First-principles data

When MgSe2O5 (Pbcn) is calculated with MACE-MPA-0+D3(BJ) (machine-learned potential), the formation energy is -1.55 eV/atom.